Simulation summary

| Crystal | Space group | System | Functional | Remark | Result |
|---|---|---|---|---|---|
| bixbyite In2O3 | - | Nb on the In site (Nb_In), in its lowest form at each charge | DD-r2SCAN | not checked against measurements | relaxation volume in charge state +2 with the Fermi level at the valence band maximum -1.8 Å^3; trace of the relaxation volume tensor for q = +2, E_F at the CBM 9.6 Å^3; minimum dE_f/dε over defect orientations for biaxial tensile strain in the (001) plane, q = +2, E_F at the VBM 15 meV/%; maximum dE_f/dε over defect orientations for biaxial tensile strain in the (001) plane, q = +2, E_F at the VBM 29 meV/%; dE_f/dε for uniaxial stress ∥ [110] (ε > 0 in tension, q = +2, E_F = E_VBM, min. over orientations) 0 meV/%; maximum strain derivative of the defect formation energy over orientations, uniaxial tension along [110], charge state +2, Fermi level at the VBM 11 meV/% |
| wurtzite AlN | P63mc | vacancy of Al, in its lowest form at each charge | HSE06 | not checked against measurements | relaxation volume in charge state -2 with the Fermi level at the valence band maximum 5.7 Å^3; trace of the relaxation volume tensor for q = -2, E_F at the CBM -8.3 Å^3; dE_f/dε_∥ ((001) biaxial strain, tension positive, charge state -2, E_F = E_VBM) -342 meV/%; dE_f/dε for uniaxial stress ∥ [100] (ε > 0 in tension, q = -2, E_F = E_VBM, min. over orientations) -139 meV/%; maximum strain derivative of the defect formation energy over orientations, uniaxial tension along [100], charge state -2, Fermi level at the VBM -113 meV/% |
| 4H-SiC | P63mc | interstitial O next to interstitial O, in its lowest form at each charge | r2SCAN | not checked against measurements | relaxation volume in charge state -2 with the Fermi level at the valence band maximum 17.6 Å^3; trace of the relaxation volume tensor for q = -2, E_F at the CBM 16.9 Å^3; dE_f/dε_∥ ((001) biaxial strain, tension positive, charge state -2, E_F = E_VBM) -479 meV/%; dE_f/dε for uniaxial stress ∥ [100] (ε > 0 in tension, q = -2, E_F = E_VBM, min. over orientations) -254 meV/%; maximum strain derivative of the defect formation energy over orientations, uniaxial tension along [100], charge state -2, Fermi level at the VBM -68 meV/% |
| theta-Al2O3 | C2/m | N on the O site next to a vacancy on the Al sublattice (N_O–V_Al), in its lowest form at each charge | r2SCAN | not checked against measurements | Ω_rel at q = 0 2.2 Å^3 |
| β-Si3N4 | - | Rh on the Si site (Rh_Si), in its lowest form at each charge | HSE06 | not checked against measurements | relaxation volume in charge state -1 with the Fermi level at the valence band maximum 8.6 Å^3; trace of the relaxation volume tensor for q = -1, E_F at the CBM 6.4 Å^3 |
| HfO2 (hafnium oxide) | Pca21 | C on the O site next to F on the O site (C_O–F_O), in its lowest form at each charge | r2SCAN | not checked against measurements | relaxation volume in charge state -1 with the Fermi level at the valence band maximum 7.3 Å^3; trace of the relaxation volume tensor for q = -1, E_F at the CBM 5.5 Å^3; dE_f/dε_∥ ((001) biaxial strain, tension positive, charge state -1, E_F = E_VBM) -104 meV/%; strain derivative of the defect formation energy under uniaxial tension along [100], charge state -1, Fermi level at the VBM 0 meV/% |
| ordered Hf0.5Zr0.5O2 | Pc | C on the O site next to a vacancy on the O sublattice (C_O–V_O), an ordered alloy, in its lowest form at each charge | DD-r2SCAN | not checked against measurements | relaxation volume in charge state +2 with the Fermi level at the valence band maximum 3.3 Å^3; trace of the relaxation volume tensor for q = +2, E_F at the CBM 7.6 Å^3; dE_f/dε_∥ ((001) biaxial strain, tension positive, charge state +2, E_F = E_VBM) -58 meV/%; strain derivative of the defect formation energy under uniaxial tension along [100], charge state +2, Fermi level at the VBM -6 meV/% |
| W | Im-3m | interstitial P, most stable site, P next to 6 W | r2SCAN | rough, from a coarse k-mesh | relaxation volume ΔV_rel 19.0 Å^3 |
| NiSi | Pnma | F migration by the interstitial mechanism, on the way F takes a site of Si and pushes that atom out, at the highest saddle for diffusion in three dimensions, F next to 2 Si and 2 Ni | r2SCAN | rough, from a coarse k-mesh | relaxation volume ΔV_rel 13.7 Å^3 |
| cubic BN | - | Zn atom occupying a B lattice site, minimum-energy configuration at every charge state | HSE06 | not checked against measurements | relaxation volume in charge state +1 with the Fermi level at the valence band maximum 9.5 Å^3; trace of the relaxation volume tensor for q = +1, E_F at the CBM 10.0 Å^3; dE_f/dε_∥ ((001) biaxial strain, tension positive, charge state +1, E_F = E_VBM) -374 meV/%; dE_f/dε for uniaxial stress ∥ [110] (ε > 0 in tension, q = +1, E_F = E_VBM, min. over orientations) -217 meV/%; maximum strain derivative of the defect formation energy over orientations, uniaxial tension along [110], charge state +1, Fermi level at the VBM -161 meV/% |
| wurtzite GaN | P63mc | Ru on Ga's site, in its lowest form at each charge | r2SCAN | the spin is unsure; not checked against measurements | relaxation volume in charge state -1 with the Fermi level at the valence band maximum 6.9 Å^3; trace of the relaxation volume tensor for q = -1, E_F at the CBM 1.2 Å^3; dE_f/dε_∥ ((001) biaxial strain, tension positive, charge state -1, E_F = E_VBM) -89 meV/%; dE_f/dε for uniaxial stress ∥ [100] (ε > 0 in tension, q = -1, E_F = E_VBM, min. over orientations) -35 meV/%; maximum strain derivative of the defect formation energy over orientations, uniaxial tension along [100], charge state -1, Fermi level at the VBM -20 meV/% |
| RhSi (rhodium silicide) | P213 | native Rh interstitial (Rh_i) | r2SCAN | another form has nearly the same energy | Ω_rel (supercell size: 216 sites) 26.9 Å^3; d_min(defect–Si) 2.15 angstrom; Bader charge of the Rh defect atom -1.73 e |